DFT results

We ran DFT-LDA on CuYOSe (space group R$\bar{3}$m) and found that its enthalpy of formation is -2.11 eV/atom. We ran r2SCAN meta-GGA on TiGe (space group Pnma) and found that its enthalpy of formation is -0.63 eV/atom.